Calculated properties

When the gas-phase dissociative electron attachment e⁻ + BH2(NHtBu) → BH(NHtBu)⁻ + H is calculated with PBE0-D3(BJ)//ωB97X-D3(BJ) (remark: not checked against measurements), the thermodynamic threshold energy at 0 K is 4.48 eV. When an O atom (bonded to 1 In, 1 Ga and 1 Zn at 1.81 to 2.12 Å) in amorphous InGaZnO4 of low density (5.53 g/cm³) (defect-free, quenched sample 6) is calculated with HSE06 on r2SCAN geometries (remark: such values missed their lab check; a learned potential made the glass), the electric quadrupole coupling constant C_Q of the O-17 nucleus is 4.34 MHz. When gaseous HfEtCl2 (name: dichloro(ethyl)hafnium) is calculated with ωB97X-D3(BJ), the Hf–C interatomic distance (central atom to ligand) is 2.190 angstrom, the Hf–Cl interatomic distance (central atom to ligand) is 2.345 angstrom, the smallest C–Hf–Cl valence angle is 113 deg, the maximum C-Hf-Cl angle is 116 deg and the angle Cl-Hf-Cl is 131 deg. We ran harmonic transition-state theory on rev-vdW-DF2 on the reaction Rh(hfac)* + O* → Rh(CF3C(O)CC(CF3)O)* + OH* on Rh(111) (hfac: hexafluoroacetylacetonate) (remark: this method missed its lab check on barriers) and found that its log10 of the forward rate constant in site⁻¹ s⁻¹ at 200 °C and unit coverages is -4.4, its log10 of the forward rate constant in site⁻¹ s⁻¹ at 300 °C and unit coverages is -1.4, its log10 of the forward rate constant in site⁻¹ s⁻¹ at 400 °C and unit coverages is 0.7 and its log10 of the reverse rate constant in s⁻¹ at 300 °C, per site at unit coverages is 0.0. When an Al atom (bonded to 2 C and Cl, and to O of the surface) of intact adsorbed AlMe2Cl on amorphous SiO2 surface with OH at an areal density of 4.1 nm⁻² (coverage 0.69 per nm²) is calculated with HSE06 ΔSCF on r2SCAN+rVV10 geometries (remark: not checked against measurements; one small patch, and a learned potential made the glass; the surface is metastable, as it has a lower form), the Al 2p3/2 binding energy shift relative to Al bonded to 2 C and Cl in gas-phase AlMe2Cl is -1.62 eV. We ran CCSD(T)//ωB97X-D3(BJ) on the gas-phase EI fragmentation pathway IrCl2Br2 + e⁻ → IrClBr2 + Cl⁺ + 2e⁻ (remark: not checked against measurements; a ground state's spin is unsure) and found that its thermodynamic threshold energy at 0 K is 15.07 eV. We ran r2SCAN+rVV10 on AlN(10-10), with one NH2 on each top Al and one H on each top N, after adsorbing 1.1 HCl per nm² (0.93 nm² cell) and found that its pre-modification mean Bader charge of surface N that becomes bonded to 1 added H is -1.55 e and its average Bader charge on surface N atoms with 1 added H, after surface modification is -1.39 e. We ran harmonic transition-state theory on r2SCAN+rVV10//rev-vdW-DF2 on the reaction RuO(dmbd)* → RuO* + dmbd* on Ru(0001) (dmbd: 2,3-dimethylbutadiene) (remark: the same calculation in rev-vdW-DF2 missed its lab check on barriers; the barrier may be too low, as DFT didn't follow the whole path; DFT didn't follow the whole path; an earlier saddle may be higher) and found that its log10 of the forward rate constant in s⁻¹ at 200 °C is 4.4, its log10 of the forward rate constant in s⁻¹ at 300 °C is 5.6, its log10 of the forward rate constant in s⁻¹ at 400 °C is 6.5 and its log10 of the reverse rate constant in s⁻¹ at 300 °C, per site at unit coverages is 3.6. We ran HSE06-D3(BJ) on r2SCAN+rVV10 geometries on a WS2 bilayer in the fully eclipsed AA configuration (AbA AbA) (under a vertical pressure of 8 GPa, sites lettered from the bottom, anions in capitals) (remark: not checked against measurements; sensitive to the layer spacing, which this method didn't relax) and found that its enthalpy relative to AbA BcB stacking is 377.62 meV per unit cell. We ran HSE06 on interstitial O in a stack of amorphous HfO2 sandwiched between Ti3AlC(001) electrodes (4.0 Å inside the electrode from interface 1, 7.2×10¹³ per cm²) (remark: one site in one model; run without spin; not checked against measurements) and found that its formation energy with EF at the electrode Fermi level, relative to O2 molecules is -4.22 eV. We ran PBEsol on r2SCAN geometries on substitutional Cu on the Hf site in amorphous Hf41Si11N48 (mean over sites) (remark: not checked against measurements; a learned potential made the glass; sites were chosen for an easy hop of the host's atom) and found that its Em into a neighbouring V_Hf is 0.33 eV. We ran RPBE//rev-vdW-DF2 on the reaction NH2* + NH* → NH3* + N* on Mo/N-terminated β-Mo2N(001) (remark: not checked against measurements; the program warned about an electronic state) and found that its ΔE_rxn (species adsorbed separately) is 0.06 eV. When CH3C(CH)(CH3)NH2 on Co(0001) is calculated with optB88-vdW//rev-vdW-DF2 (remark: the same calculation in rev-vdW-DF2 missed its lab check), the formation energy w.r.t. CH4(g) + NH3(g) + H2(g) is 2.42 eV. When polar orthorhombic (space group No. 29) ZrO2 co-substituted with Y (6.25% of cation sites) and Ga (6.25% of cation sites) plus compensating O-site vacancies (3.12% of O sites) (stress-free, one quasi-random Zr28Y2Ga2O62 cell, single domain, axis 1 the long one and 3 along the polarization as counted from fluorite) is calculated with r2SCAN (remark: not checked against measurements; the polar phase is strongly distorted), the piezoelectric stress coefficient e31 is -0.12 C/m², the piezoelectric stress coefficient e32 is -1.63 C/m², the piezoelectric stress coefficient e15 is -0.03 C/m² and the piezoelectric stress coefficient e24 is 0.86 C/m². When a surface Ru atom (bonded to 6 Al and 4 Ru, and to C of the adsorbate; 0.1 Å above the adsorbate-free surface's top heavy atom; one of 2 alike) beside reacted Co(CO)3(NO) (split into C2CoNO3 (on Al and Ru) and CO (on Ru)) on clean RuAl(110) (coverage 1.00 per nm²) is calculated with RPBE ΔSCF on r2SCAN+rVV10 geometries (remark: its lab check passed, but had no case like this; its calibration, in a metal, may not carry over; other products may be lower), the binding energy Eb of the ruthenium 3d5/2 level with respect to the Fermi energy after calibration to one experimental line is 279.07 eV. We ran HISS on O vacancy near the amorphous HfO2/amorphous SiO2 interface (5.5 Å into the amorphous HfO2 from interface 1, total charge +1, reaction: H in the O vacancy → the vacancy + H on a nearby anion) (remark: one path at one site in one model; not checked against measurements) and found that its Ea (forward) is 3.06 eV. When an N atom (in C3H8N; bonded to 2 C, and to Ge of the surface) of the adsorbed product of the step Hf(NEtMe)4 → Hf(NEtMe)3* + NEtMe* on bare Ge(100) slab with p(2×2) dimer buckling (coverage 0.78 per nm²) is calculated with HSE06 ΔSCF on r2SCAN+rVV10 geometries (remark: not checked against measurements; the product may have lower forms), the N 1s BE shift with respect to N attached to 2 C and one Hf in gas-phase tetrakis(ethylmethylamino)hafnium is -0.42 eV. When the reaction Mo(CO)6 → Mo(CO)5* + CO* at a full inhibitor layer of ethanol (bound by EtOH → C2H5O* + ½ H2; 6.7 per nm²), less one molecule per cell, on bare W(110) (1.48 nm² cell, gas at 10 Pa) is calculated with transition-state theory on optB88-vdW//r2SCAN+rVV10 (remark: not checked against measurements; from a constrained structure, not a true saddle; the inhibitors move aside, over an unknown barrier; the reference layer relaxed to a lower form; the top may be a constrained point on the way into the layer; with estimated vibrations), the activation energy of the reaction from the adsorbed state, from the local Arrhenius slope at 250 °C is 2.36 eV, the log10 of the forward rate constant from the adsorbed state (s⁻¹) at 250 °C is -12.4 and the log10 of the reaction probability per surface collision at 250 °C is -25.9. When the reaction [C4H9S]* + Ru(C6H6)(chd) → [C4H9S]Ru(C6H6)* + chd (Ru(C6H6)(chd) = (benzene)(1,3-cyclohexadiene)ruthenium) at a full inhibitor layer of butanethiol (bound by BuSH → C4H9S* + ½ H2; 5.6 per nm²), less one molecule per cell, on bare TiN(100) (1.78 nm² cell) is calculated with rev-vdW-DF2//r2SCAN+rVV10 (remark: not checked against measurements; a higher saddle may lie on the way; from a constrained structure, not a true saddle; the reference layer relaxed to a lower form), the apparent activation energy relative to the separated reactants is 3.83 eV and the activation energy Ea referenced to the adsorbed state is 4.38 eV. We ran RPBE//r2SCAN+rVV10 on the reaction H* → H(g) (desorption of a radical) at a surface C atom on H-covered diamond(111) (0.88 nm² cell) (remark: not checked against measurements) and found that its calculated desorption energy is 4.22 eV. When Au on Si's site next to C on Si's site in diamond cubic Si (Fd-3m) (charge 0, spin 1/2, about Cs symmetry, nucleus: Si with 3 Si at 2.35 Å and 1 Au at 2.52 Å, with the most spin) is calculated with r2SCAN on HSE06 geometries (remark: the isotropic part lacks core polarization), the isotropic HFCC of ²⁹Si is -184 MHz and the axial spin-dipolar term b of the ²⁹Si A-tensor (A∥ = a_iso + 2b) is -31.5 MHz. We ran PBE0-D3(BJ)//ωB97X-D3(BJ) on the reaction OCH2CF3(g) + e⁻ → CF3⁻(g) + HCHO⁺(g) + e⁻ (parent molecule: 2,2,2-trifluoroethoxyl radical) (remark: not checked against measurements) and found that its thermodynamic threshold energy at 0 K is 10.10 eV. When a Ga atom (bonded to 4 O at 1.81 to 1.91 Å) (the higher in coupling of 2 such) in non-crystalline In–Ga–Zn oxide with [In]:[Ga]:[Zn] = 2:2:1 (defect-free, quenched sample 8) is calculated with r2SCAN (remark: such values missed their lab check; a learned potential made the glass), the ⁷¹Ga quadrupole coupling C_Q (eQV_zz/h) is 22.9 MHz and the electric field gradient asymmetry parameter is 0.54. We ran ωB97X-D3(BJ) on the gas-phase abstraction TS connecting the reactants MoF6 + CH3 to the products MoF5 + CH3F (doublet path) and found that its magnitude of the imaginary wavenumber is 644 cm^-1, its Mo–C distance for the extra bond between the two reactants is 3.50 angstrom, its Mayer bond order (MBO) of the additional Mo–C bond linking the reactants is 0.27, its sum of Hirshfeld charges on the atoms of the first reactant is -0.20 e and its net spin population (α − β) on the first reactant moiety is 0.34.